Simulation summary

PRuZn (space group Pnma) by r²SCAN => 4d-projected electron count per Ru site in the occupied bands 7.5, DOS-weighted average of E − E$_F$ over occupied Ru 4d states -3.08 eV, 3d-projected electron count per Zn site in the occupied bands 10, DOS-weighted average of E − E$_F$ over occupied Zn 3d states -7.83 eV, 3p-projected electron count per P site in the occupied bands 3.7, DOS-weighted average of E − E$_F$ over occupied P 3p states -5.24 eV
Ce$_6$MnS$_{14}$Si$_2$ (space group P3) by r²SCAN => site-projected magnetic moment of Mn 4.29 μ_B
AlCr$_2$O$_6$Sc (space group R3) by r2SCAN+U shifted to the HSE06 gap => lowest photon energy with direct absorption coefficient α$_{dir}$ ≥ 1 μm⁻¹ 4.51 eV, computed energy difference ΔE (absorption onset minus band gap) 0.09 eV, lowest photon energy with direct absorption coefficient α$_{dir}$ ≥ 10 μm⁻¹ 4.72 eV, direct absorption coefficient at 589 nm 0.00 per μm, theoretical maximum power conversion efficiency of a 0.5 μm thick solar cell from direct absorption 0.0 %
Cl$_6$Hg$_3$SnTe$_2$ (space group C2/m) by r2SCAN + spin-orbit coupling => electronic band gap at the r2SCAN+SOC level 2.16 eV
AcGeIMg (space group R-3m) by r2SCAN+rVV10 shifted to the HSE06 gap => computed energy difference ΔE (absorption onset minus band gap) 0.17 eV, lowest photon energy with direct absorption coefficient α$_{dir}$ ≥ 10 μm⁻¹ 2.04 eV, direct absorption coefficient at 589 nm 14 per μm, theoretical maximum power conversion efficiency of a 0.5 μm thick solar cell from direct absorption 27.2 %
BiNb (space group Pmma) by r2SCAN+rVV10 => L* 79, redness (a*) -2, b* (CIELAB color) 3, CIE 1976 a,b chroma 4
Na6BeO4 (space group P63mc) by r2SCAN shifted to the HSE06 gap => long-wavelength refractive index 1.63, ion-clamped dielectric constant 2.67, n at 589 nm 1.67, long-wavelength refractive-index anisotropy 0.024, Δn at 589 nm 0.030, Abbe number 20
CaZnHf2N4 (space group Cmcm) by r²SCAN => band gap pressure coefficient -17.4 meV/GPa, computed bandgap volume deformation potential α$_V$ 2.97 eV, computed dE_g^dir/d ln V 2.78 eV, bulk modulus (K) 171 GPa
GaPdPt$_{14}$ (space group Amm2) by r²SCAN => minimum platinum–gallium bond distance d$_{min}$ 2.72 Å, Pt–Pt nearest-neighbor distance 2.73 Å, minimum palladium–gallium bond distance d$_{min}$ 2.75 Å
F$_{18}$Sr$_2$Zn$_7$ (space group P-1) by r²SCAN => electron effective mass m* 0.50 m0
HfO$_6$RuSr$_2$ (space group Fm-3m) by r²SCAN => mean net atomic charge of Sr from Bader analysis 1.64 e, mean net atomic charge of Hf from Bader analysis 2.62 e, mean net atomic charge of Ru from Bader analysis 1.90 e, mean net atomic charge of O from Bader analysis -1.30 e
CaO$_3$P (space group P2$_1$/c) by r2SCAN shifted to the HSE06 gap => RI at 589 nm (along b) 1.61, index of refraction at 589 nm almost perpendicular to the ab-plane 1.63, 589 nm refractive index along an indicatrix axis inclined at 10° to a 1.66